According to PBEsol, Si:ZrO<sub>2</sub>, tetragonal P42/nmc, 12.5% cation-site substitution, dopants ordered into adjacent cation planes in turn perpendicular to the polar-phase c axis (stress-free, Zr28Si4O64 cell) (remark: the same calculation in r2SCAN+rVV10 missed its lab check; the monoclinic phase is strongly distorted) has an energy referenced to the monoclinic P2_1/c phase of -61.5 meV per formula unit.
At the LDA level, Ti-doped antipolar orthorhombic Pbca ZrO<sub>2</sub> with 37.5% of the cation sites occupied by Ti (stress-free, one quasi-random Zr20Ti12O64 cell) (remark: not checked against measurements) shows an energy referenced to the monoclinic P2_1/c phase of 61.8 meV per formula unit.
At the PBEsol level, tetragonal (P42/nmc) ZrO2 with Ge on 18.8% of the cation sites (stress-free, one quasi-random Zr26Ge6O64 cell) (remark: the same calculation in r2SCAN+rVV10 missed its lab check; the monoclinic phase is strongly distorted) shows an energy referenced to the monoclinic P2_1/c phase of -4.9 meV per formula unit.
According to r2SCAN, tetragonal (P42/nmc) ZrO2 with Sn on 37.5% of the cation sites (stress-free, one quasi-random Zr20Sn12O64 cell) (remark: the same calculation in r2SCAN+rVV10 missed its lab check; the monoclinic phase is strongly distorted) has an energy referenced to the monoclinic P2_1/c phase of 55.0 meV per formula unit.